crystal & symmetry & functional & V/N [Å³/atom] \\
\hline
MgZrSb & P4/nmm, #129 & PBE & 23.5 \\
HfNI & R-3m & r²SCAN+rVV10 & 20.6 \\